{"formula": "4H-carborundum", "case": "Hᵢ–C_Si, 4H polytype, charge +1, Cs symmetry, atom: the defect's H, with 1 C as neighbours", "xc": "r2SCAN meta-GGA", "Einstein wavenumber ν̃_E in the stiffest direction with the remaining atoms held fixed [cm^-1]": 2909, "Einstein wavenumber along the intermediate principal axis (all other atoms fixed) [cm^-1]": 761, "lowest vibrational wavenumber from the single-atom partial Hessian (all other atoms frozen) [cm^-1]": 753}